According to optB88-vdW//rev-vdW-DF2, the step CH$_{3}$CH$_{2}$OH* → CH$_{3}$CH$_{2}$O* + H* on DMBD-precovered Ru(0001) (1.3 DMBD/nm²) (1.59 nm² cell, dmbd: 2,3-dimethylbutadiene) (remark: the same calculation in rev-vdW-DF2 missed its lab check on clean surfaces' barriers; the clean surface's cell may differ in width) has a change in apparent activation energy relative to the clean surface, both measured from the gas phase of 0.03 eV.

According to rev-vdW-DF2, the reaction Mo(C6H6)2* → Mo(cyclo[CCHCHCHCHCH])(C6H6)* + H* on Mo(321) precovered with 10.8 H per nm² (surface cell area 1.67 nm²) (remark: this method missed its lab check on clean surfaces' barriers; the clean surface was searched harder than the layer; it binds differently on the clean surface) has a change in apparent activation energy relative to the clean surface, both measured from the gas phase of 2.17 eV.

At the r²SCAN+rVV10//rev-vdW-DF2 level, IrCl3* → IrCl2* + Cl* on Ir(111) precovered with 7.8 Si/nm² (A = 1.03 nm²) (remark: the same calculation in rev-vdW-DF2 missed its lab check on clean surfaces' barriers; the surface itself rearranges; the clean surface's value is doubtful) shows a change in apparent activation energy relative to the clean surface, both measured from the gas phase of -0.65 eV.

According to optB88-vdW//rev-vdW-DF2, the reaction Rh(MeCp)(chd)* → Rh(chd)* + (MeCp)* on Rh(111) precovered with 7.6 CO per nm² (1.57 nm² cell, chd: 1,3-cyclohexadiene) (remark: the same calculation in rev-vdW-DF2 missed its lab check on clean surfaces' barriers; the clean surface's value is doubtful; the saddle is mainly another motion than the bond's breaking) has a change in apparent activation energy relative to the clean surface, both measured from the gas phase of -0.74 eV.

At the rev-vdW-DF2 level, the reaction Si3H8* → SiH3SiHSiH3* + H* on Si-terminated C54-TiSi2(111) precovered with 3.9 (Cp) per nm² (surface cell area 1.82 nm²) (remark: this method missed its lab check on clean surfaces' barriers; the layer has a lower arrangement that the search missed; the surface itself rearranges; the layer rearranges into a higher form than its reference, and a lower one may exist; the barrier may be too low, as DFT didn't follow the whole path; the clean surface was searched harder than the layer; it binds differently on the clean surface; the clean surface's cell may differ in width; the clean surface's value is doubtful) shows a change in apparent activation energy relative to the clean surface, both measured from the gas phase of 2.37 eV.

According to rev-vdW-DF2, the reaction Co(iPr-amd)2* → Co(CH3CH(CH3)NC(CH2)NCH(CH3)CH3)(iPr-amd)* + H* on Si-terminated CoSi2(111) precovered with 4.0 CH3 per nm² (1.49 nm² cell, iPr-amd: N,N'-diisopropylacetamidinate) (remark: this method missed its lab check on clean surfaces' barriers; the clean surface was searched harder than the layer; it binds differently on the clean surface) has a change in apparent activation energy relative to the clean surface, both measured from the gas phase of 1.89 eV.

At the r²SCAN+rVV10//rev-vdW-DF2 level, NiCl$_{2}$_ads + H_ads → NiCl_ads + HCl_ads on mixed Ni/Si-terminated NiSi(111) pre-covered with 2.6 H per nm² (surface cell area 1.16 nm²) (remark: the same calculation in rev-vdW-DF2 missed its lab check on clean surfaces' barriers; the layer rearranges into a higher form than its reference, and a lower one may exist; the clean surface's value is doubtful; the barrier may be too low, as DFT didn't follow the whole path) shows a change in apparent activation energy relative to the clean surface, both measured from the gas phase of 0.56 eV.